First-principles data

FeF2 [Pbcn]; r2SCAN+U; calculated minimum direct band gap 2.78 eV
CsLuO<sub>2</sub> [P4/nmm]; HSE06; calculated minimum direct band gap 4.38 eV